## alpha-quartz SiO2 (P3221), C on O's site next to interstitial Cu, charge +1, spin 1, about C1 symmetry, nucleus: Cu with 1 C at 1.90 Å and 3 O at 2.05 to 2.11 Å, part of the defect, 1.9 Å from the atom with the most spin
DD-PBE0 on HSE06 geometries results
remark: transition-metal guests' couplings missed their lab check; the ground state is unsure; much of the isotropic part may be the PAW potential's error; the orbital term is left out, and may be large
isotropic ⁶³Cu HFCC: 126 MHz

## monoclinic HfO₂ (P2₁/c, No. 14), copper substitutional on hafnium, charge -1, spin 1, about C1 symmetry, nucleus: Cu with 6 O at 1.92 to 2.31 Å, part of the defect and with the most spin
r2SCAN on HSE06 geometries results
remark: transition-metal guests' couplings missed their lab check; the ground state is unsure; much of the isotropic part may be the PAW potential's error; the orbital term is left out, and may be large
isotropic ⁶³Cu HFCC: -245 MHz

## α-Al2O3 (R-3c), interstitial Cu, charge +3, spin 1, about S6 symmetry, nucleus: Cu with 6 O at 1.92 Å, part of the defect and with the most spin
r2SCAN on HSE06 geometries results
remark: transition-metal guests' couplings missed their lab check; much of the isotropic part may be the PAW potential's error; the orbital term is left out, and may be large
isotropic ⁶³Cu HFCC: -250 MHz

## monoclinic HfZrO₄ (Pc, No. 7), copper substitutional on hafnium, polar orthorhombic phase, Hf and Zr in alternate (001) planes, charge +2, spin 3/2, about C1 symmetry, nucleus: Cu with 4 O at 1.80 to 1.87 Å, part of the defect, 2.78 Å from the atom with the most spin
r2SCAN on HSE06 geometries results
remark: transition-metal guests' couplings missed their lab check; a lower, rearranged state exists
isotropic ⁶³Cu HFCC: -4.86 MHz
⁶³Cu anisotropic hyperfine constant b (A∥ = a + 2b): 1.74 MHz

## diamond cubic Si (Fd3̄m, No. 227), substitutional copper dopant, charge +1, spin 1, about C3v symmetry, nucleus: Cu with 4 Si at 2.35 to 2.42 Å, part of the defect and with the most spin
HSE06 results
remark: transition-metal guests' couplings missed their lab check; the ground state is unsure; much of the isotropic part may be the PAW potential's error; the orbital term is left out, and may be large
isotropic ⁶³Cu HFCC: -55.5 MHz

## wurtzite ZnO (P63mc), Cu on Zn's site next to N on O's site, charge 0, spin 1, about C1 symmetry, nucleus: Cu with 1 N at 1.82 Å and 3 O at 1.98 to 2.02 Å, part of the defect and with the most spin
r2SCAN on HSE06 geometries results
remark: transition-metal guests' couplings missed their lab check; much of the isotropic part may be the PAW potential's error; the orbital term is left out, and may be large
isotropic ⁶³Cu HFCC: -53.7 MHz

## rutile TiO₂, copper substitutional on titanium, charge +2, spin 5/2, about C1 symmetry, nucleus: Cu with 6 O at 1.95 to 1.97 Å, part of the defect and with the most spin
HSE06 results
remark: transition-metal guests' couplings missed their lab check; a lower, rearranged state exists; much of the isotropic part may be the PAW potential's error; the orbital term is left out, and may be large
isotropic ⁶³Cu HFCC: -143 MHz